At the ωB97M(2)//PBE0-D3(BJ) level, the gas-phase reaction Ga(NHtBu)3 → Ga(NH2)(NHtBu)2 + Me2C=CH2 (remark: not checked against measurements) shows a ΔrH(298 K) of 64.9 kJ/mol.